Simulation summary

r²SCAN run on gadolinium dioxycarbonate (Gd2O2(CO3)) (space group #40) finished: average Bader volume per Gd atom = 14.5 Å³, average Bader volume per C atom = 3.3 Å³, average Bader volume per O atom = 13.8 Å³
r²SCAN+rVV10 run on NbRb2Te2S (space group #2) finished: energy above the convex hull = 50 meV atom⁻¹, cohesive energy per atom = 3.85 eV/atom, mass density = 3.95 g/cm3, DFT+SOC formation energy = -1.096 eV/atom
r²SCAN run on InCoFeNb (space group #216) finished: formation energy from the elements = -0.04 eV/atom
r²SCAN run on gadolinium digermanate (Gd2Ge2O7) (space group #92) finished: modulus of rigidity = 54.1 GPa, tensile modulus = 144 GPa, Poisson coefficient = 0.33, mass density = 6.38 g/cm3, bulk modulus B = 142 GPa, elastic anisotropy index Aᵁ = 0.78; vs experiment: Gd2Ge2O7 (phase not stated): density = 6.7 g/cm³